Computed values

Task: estimate the HSE06 hybrid DFT result for O replacing C next to P replacing C in 4H-carborundum (lowest-energy configuration for each charge state) (remark: not checked against measurements).
Answer: lowest of the three principal elastic dipole components, charge +1, Fermi level pinned to the VBM (positive = lattice dilation) 6.3 eV, intermediate principal value of the elastic dipole tensor (positive = expansive) for charge state +1, Fermi level at the VBM 16.6 eV and largest eigenvalue of the defect force-dipole tensor at charge +1, with the Fermi level at the valence band edge (positive when the defect expands the lattice) 33.5 eV

Task: estimate the ωB97M-V//ωB97X-D3(BJ) result for the reaction ReS3⁺(g) → ReS2⁺(g) + S(g) (remark: not checked against measurements; a ground state's spin is unsure).
Answer: dissociation energy D_0 4.01 eV

Q: What does r2SCAN+rVV10 give for the etch step *AlF + *N + HF(g) + H2O(g) → *AlF-F + *N-H + H2O(g) (HF splitting its H-F bond over AlF and N, with H2O as the proton's relay) on F/H-terminated AlN(10-10) (one F per surface Al, one H per surface N) (A$_{cell}$ = 0.93 nm²)?
A: The calculated electronic band gap of the thin slab prior to the step, with surface states included is 5.27 eV and the calculated E$_g$ (thin slab with surface states, after the step, any gaseous product desorbed) is 5.25 eV.

Q: What does transition-state theory on optB88-vdW//r2SCAN+rVV10 give for the reaction Mo(CO)6 → Mo(CO)5* + CO* at a full inhibitor layer of butyl(dimethylamino)dimethylsilane (bound by SiMe2(nBu)(NMe2) → SiC8H20N* + ½ H2; 2.0 per nm²), less one molecule per cell, on bare W(110) slab (1.48 nm² supercell, gas pressure 10 Pa) (remark: not checked against measurements; from a constrained structure, not a true saddle; its electronic state is in doubt; with estimated vibrations)?
A: The log10 of the net turnover frequency in s⁻¹ at 150 °C, neglecting competing reactions is 4.2, the log10 of the net turnover frequency in s⁻¹ at 250 °C, neglecting competing reactions is 4.2 and the log10 of the net turnover frequency in s⁻¹ at 350 °C, neglecting competing reactions is 4.1.

Task: estimate the r2SCAN+rVV10//rev-vdW-DF2 result for the (111) surface of TiSi2 (Fddd) (outer planes as cut: Si/Ti/Ti/Si at depths of 0.0/0.3/1.3/1.6 Å, axes: 4.8 × 8.3 × 8.5 Å) (remark: not checked against measurements).
Answer: electron work function 4.18 eV
In the lab, TiSi2 (Fddd) shows a work function of 4 eV.

Q: What does HSE06 hybrid DFT give for Co replacing Ba in tetragonal barium titanium oxide (remark: the perfect host is probably unstable at 0 K; less sure for a partly filled d or f shell; the host's gap is unsure; this method missed its lab check)?
A: The (+/0) thermodynamic transition level above the valence band edge is 1.57 eV and the (+/0) thermodynamic transition level below the conduction band edge is 1.79 eV.

Task: estimate the r2SCAN-D4//ωB97X-D3(BJ) result for the gas-phase dissociation AlCl2(dmp) → AlCl(dmp) + Cl (dmp: 3-dimethylaminopropyl) (remark: not checked against measurements).
Answer: energy required to break the bond at T = 0 K 5.32 eV

Task: estimate the r2SCAN+rVV10 result for an antipolar Pbca HfO$_2$ (100) slab in vacuum (6 cation layers) (indexed with a = 10.0 Å, b = 5.2 Å, c = 5.0 Å, coverage of 4 H$_2$O per 26 Å² on each surface) (remark: not checked against measurements).
Answer: avg. bond length (cation layer no. 1 from the surface, top/bottom avg.) 2.121 Å, avg. bond length (cation layer no. 2 from the surface, top/bottom avg.) 2.133 Å and avg. bond length (cation layer no. 3 from the surface, top/bottom avg.) 2.132 Å

Task: estimate the r2SCAN meta-GGA result for an O atom (bonded to 2 In and 1 Zn; 2.89 Å from the defect) at interstitial H (charge -1; as H on metal; nearest metals Ga at 1.7 Å, Zn at 1.7 Å, Zn at 3.4 Å, In at 3.6 Å and Zn at 3.6 Å) in low-density non-crystalline InGaZnO$_4$ (mass density 4.75 g/cm³) (remark: not checked against measurements; a learned potential made the glass; usually not the lowest form at this charge; without the cell's charged background, about 0.2 eV higher per unit of positive charge; with the core hole its sign may differ).
Answer: ΔE$_B$(O 1s, initial state) with respect to the pristine-film O average -0.79 eV and O 1s binding energy shift in the initial-state approximation, relative to the same atom without the defect -0.45 eV

Task: estimate the rev-vdW-DF2 result for MoO(NH$_3$)Cl(ad) → MoO(NH$_3$)(ad) + Cl(ad) on β-Mo$_2$N(001) (Mo/N-terminated) (remark: this method puts whole depositions too far uphill).
Answer: reaction energy with each species adsorbed separately 0.55 eV

Task: estimate the RPBE//rev-vdW-DF2 result for the reaction EtCpH* → (EtCp)* + H* on Ni/Si-terminated NiSi(010) (axes b < a < c) (EtCpH: 1-ethylcyclopentadiene) (remark: not checked against measurements).
Answer: reaction energy with each species adsorbed separately 0.09 eV

Q: What does r2SCAN+rVV10 give for the reaction O-[C5H15N2Si]* + Ru(EtCp)2 → O-Ru(EtCp)* + [C5H15N2Si]EtCp (Ru(EtCp)2 = bis(ethylcyclopentadienyl)ruthenium) at a full inhibitor layer of tris(dimethylamino)(methyl)silane (bound by SiMe(NMe2)3 + H* → SiC5H15N2* + C2H7N; 1.4 per nm²), less one molecule per cell, on a-SiO$_2$ slab with 4.1 surface OH per nm² (in-plane cell area 1.45 nm²) (remark: not checked against measurements; from a constrained structure, not a true saddle; one patch of a glass that a learned potential made; the slab has a lower form)?
A: The apparent activation energy relative to the separated reactants is 4.07 eV and the ΔE‡ (from the adsorbed state) is 5.23 eV.